First-principles data

Crystal, Space group, Theory, Remark, Formation energy [eV per atom]
MgHg2Se3, Imm2, LDA, doubtful: it includes the strain energy of another functional's geometry, -0.50